{"formula": "C12H12ClN3O5", "sg": "P-1", "xc": "r²SCAN+rVV10", "electrons per atom (filled shells, N 2p)": 2.8, "band centre from the valence band top (filled shells, N 2p) [eV]": -6.12, "electrons per atom (filled shells, Cl 3p)": 5.1, "band centre from the valence band top (filled shells, Cl 3p) [eV]": -2.28}
{"formula": "Ba4InGe3", "sg": "Pmm2", "xc": "r2SCAN", "electrons per atom (filled shells, Ba 5p)": 6.0, "band centre from the Fermi level (filled shells, Ba 5p) [eV]": -14.09, "electrons per atom (filled shells, In 5s)": 1.5, "band centre from the Fermi level (filled shells, In 5s) [eV]": -5.16, "electrons per atom (filled shells, In 5p)": 2.7, "band centre from the Fermi level (filled shells, In 5p) [eV]": -1.72}
{"formula": "C4H12N2O10Se2V2", "sg": "P2_1/c", "xc": "r²SCAN+rVV10", "electrons per atom (filled shells, C 2p)": 2.9, "band centre from the valence band top (filled shells, C 2p) [eV]": -5.06, "electrons per atom (filled shells, O 2p)": 4.8, "band centre from the valence band top (filled shells, O 2p) [eV]": -2.31, "electrons per atom (filled shells, Se 4p)": 2.1, "band centre from the valence band top (filled shells, Se 4p) [eV]": -4.61}
{"formula": "Zr2Ti3In3", "sg": "Immm", "xc": "r2SCAN", "electrons per atom (filled shells, Zr 4d)": 3.2, "band centre from the Fermi level (filled shells, Zr 4d) [eV]": -1.43, "electrons per atom (filled shells, Ti 3d)": 2.8, "band centre from the Fermi level (filled shells, Ti 3d) [eV]": -1.44, "electrons per atom (filled shells, In 5s)": 1.1, "band centre from the Fermi level (filled shells, In 5s) [eV]": -6.20}
{"formula": "La4CoZn3", "sg": "P4/mmm", "xc": "r2SCAN", "electrons per atom (filled shells, Zn 3d)": 9.9, "band centre from the Fermi level (filled shells, Zn 3d) [eV]": -7.18}
{"formula": "Eu2Rh5B4", "sg": "Fmmm", "xc": "r2SCAN", "electrons per atom (filled shells, Eu 5d)": 1.6, "band centre from the Fermi level (filled shells, Eu 5d) [eV]": -3.38, "electrons per atom (filled shells, Eu 4f)": 6.7, "band centre from the Fermi level (filled shells, Eu 4f) [eV]": -0.38, "electrons per atom (filled shells, Rh 4d)": 8.1, "band centre from the Fermi level (filled shells, Rh 4d) [eV]": -3.28}
{"formula": "Sr2Au3InGe4", "sg": "P-4m2", "xc": "r2SCAN", "electrons per atom (filled shells, Au 5d)": 9.6, "band centre from the Fermi level (filled shells, Au 5d) [eV]": -5.24, "electrons per atom (filled shells, In 5s)": 1.1, "band centre from the Fermi level (filled shells, In 5s) [eV]": -6.38, "electrons per atom (filled shells, In 5p)": 2.1, "band centre from the Fermi level (filled shells, In 5p) [eV]": -4.48}
{"formula": "La4GeSe2S", "sg": "Imma", "xc": "r²SCAN+rVV10", "electrons per atom (filled shells, La 5d)": 2.0, "electrons per atom (filled shells, La 4f)": 0.2, "band centre from the Fermi level (filled shells, La 4f) [eV]": -2.22, "electrons per atom (filled shells, Ge 4s)": 1.3, "band centre from the Fermi level (filled shells, Ge 4s) [eV]": -7.78, "electrons per atom (filled shells, Ge 4p)": 3.0}
{"formula": "TaMnIrPt", "sg": "Pmmm", "xc": "r2SCAN", "electrons per atom (filled shells, Pt 5d)": 8.9, "band centre from the Fermi level (filled shells, Pt 5d) [eV]": -4.41}
{"formula": "BaAgGa", "sg": "P213", "xc": "r2SCAN", "electrons per atom (filled shells, Ba 5p)": 6.0, "band centre from the Fermi level (filled shells, Ba 5p) [eV]": -14.07, "electrons per atom (filled shells, Ag 4d)": 9.8, "band centre from the Fermi level (filled shells, Ag 4d) [eV]": -5.14, "electrons per atom (filled shells, Ga 4s)": 1.6, "band centre from the Fermi level (filled shells, Ga 4s) [eV]": -6.01}
{"formula": "Au4InBiSb2", "sg": "I4/mmm", "xc": "r2SCAN", "electrons per atom (filled shells, Bi 6s)": 1.9, "band centre from the Fermi level (filled shells, Bi 6s) [eV]": -11.01, "electrons per atom (filled shells, Bi 6p)": 3.2, "band centre from the Fermi level (filled shells, Bi 6p) [eV]": -3.26, "electrons per atom (filled shells, Sb 5s)": 1.8, "band centre from the Fermi level (filled shells, Sb 5s) [eV]": -9.21}
{"formula": "K3Tl3CdF8", "sg": "R-3m", "xc": "r2SCAN", "electrons per atom (filled shells, Cd 4d)": 10, "band centre from the valence band top (filled shells, Cd 4d) [eV]": -5.68, "electrons per atom (filled shells, F 2p)": 5.7, "band centre from the valence band top (filled shells, F 2p) [eV]": -2.13}